## rhombohedral GeTe, (11-20) slab, 8.3 Å thin film
PBEsol results
γ_surf: 0.32 J m⁻²

## CdB4Sn in Pmmm, No. 47, neutral nitrogen at an interstitial site (N_i), 24-site supercell, all Δμ = 0 relative to the elemental phases
r2SCAN+D3(BJ) results
remark: doubtful: it includes the strain energy of another functional's geometry
formation energy E_f: 5.44 eV

## LaAlO3 in I4/mcm, (100) surface, 5.4 Å film
HSE06@PBE results
calculated minimum direct band gap: 5.390 eV
measured: bulk LaAlO3 (perovskite, R-3c): band gap = 5.6 eV

## GaSb, (110) film, about 11 Å thick, with As for the outermost Sb
PBE results
calculated minimum direct band gap: 0.442 eV